Computed values

- SiC (carborundum) in F-43m, No. 216, Sc_Si at the C-core Lomer edge dislocation, Burgers vector 1/2⟨110⟩, line along ⟨110⟩, glide plane (001), core structure: 5/7 ring, one defect per 12.3 Å of line: r2SCAN (remark: not checked against measurements; the crystal between the cell's cores is strongly sheared) transition level above the bulk valence band (0/-1, in the bulk) 0.31 eV
- clean (001) surface of monoclinic HfO<sub>2</sub>, ordered monolayer of the phosphonic acid C7H9O3P (R-PO(OH)2 → RPO3H* + H*, R = benzyl, H* on a surface anion), 2.53 molecules per square nanometre, with 2 in the computational cell: rev-vdW-DF2 (remark: protons moved, so the layer isn't quite the equation's product; includes a rearrangement of the surface) mean number of bonds to the surface 4 per molecule, mean bond length from the molecule's O to the surface's Hf 2.25 Å
- second transition state in the aqueous cleavage of the Si-O bond of SiF3-OHf(OH)3 (a cluster model of a silicate of Hf) by H3PO4, 3 further explicit waters, etchant at 1 mol/L, associative path; at this point: H transfer: B3LYP-D4/C-PCM Si-O distance (bond to the leaving group) 1.667 Å, magnitude of the imaginary frequency 750 cm-1
- short-circuited TiN(111)/Al<sub>0.67</sub>Sc<sub>0.33</sub>N(0001)/TiN(111) capacitor with a wurtzite film and Ti-terminated electrodes, 8 cation planes thick, ordered alloy with zigzag chains of the rarer cation, rock-salt TiN strained to fit the film, abrupt single-domain model, with 1 N removed and 1 O added for each outermost cation at its top interface, polarized toward the top interface, at the interface that the polarization points toward: r2SCAN+rVV10 (remark: not checked against measurements; the electrode is strained by up to 5.6%) distance from the film's outermost cations to the electrode's first plane 2.45 Å, buckling of the electrode's first plane 0.13 Å, Bader charge of the nearer half of the electrode 1.20 e/nm², mean Bader charge of the film's outermost O -1.66 e, greatest height of the film's O beyond its outermost cations -0.83 Å
- GaF<sub>3</sub>(01-12) at its fivefold site, reaction Ga(dmae)* + 2 F* → Ga vacancy + GaF2(dmae)(g) (dmae = 2-dimethylaminoethoxide) at a top Ga atom (originally bonded to 5 F), cell area 2.01 nm²: rev-vdW-DF2//r2SCAN+rVV10 (remark: not checked against measurements) desorption energy of the etch product 4.10 eV
- cyclo-CH(SiH<sub>3</sub>)CHCHCHCH adsorbed on the Si/Ti-terminated Ti<sub>5</sub>Si<sub>3</sub>(0001) surface: r2SCAN+rVV10//rev-vdW-DF2 (remark: the same calculation in rev-vdW-DF2 missed its lab check; run without spin, with rev-vdW-DF2's change with spin added; the program warned about an electronic state; some starts fell apart, so it may be short-lived) adsorption energy (negative if bound) -2.84 eV, formation energy (against SiH4(g), CH4(g) and H2(g)) 3.92 eV
- amorphous InGaZnO4, Ga atom (bonded to 4 O; to 5 O without the defect; 2.50 Å from the defect) at interstitial H (charge +1; as a hydroxyl; nearest metals Ga at 2.5 Å, Ga at 2.5 Å, In at 2.8 Å, In at 2.8 Å and Ga at 3.2 Å): r2SCAN (remark: such values missed their lab check; a learned potential made the glass; includes a lasting rearrangement of the glass) quadrupole coupling C_Q of ⁷¹Ga -14.9 MHz, field-gradient asymmetry η 0.81
- H loss from adsorbed CH<sub>3</sub>OH to give CH<sub>3</sub>O* and H* on Ir(211) after preadsorption of 1.6 C5H5 per nm², A = 1.82 nm²: harmonic transition-state theory on optB88-vdW//rev-vdW-DF2 (remark: the same calculation in rev-vdW-DF2 missed its lab check on clean surfaces' barriers; any barrier to entering the layer is left out) log10 of the reaction probability per collision from the gas (300 °C, if the layer doesn't block it) -0.2